First-principles data

trigonal ordered Hf$_{0.5}$Ti$_{1.5}$C in P$\bar{3}$m1, #164, V$_{\mathrm{C}}^{0}$ (next to 2 Hf and 4 Ti), 36-atom cell; DFT-HSE06; density of states N(E) averaged over approximately E$_F$ ± 0.4 eV: 0.557 states/eV per atom
AgAl7 in R-3m, (11-20) surface, 7.2 Å film; DFT-HSE06; calculated E$_{gap}$: 0.00 eV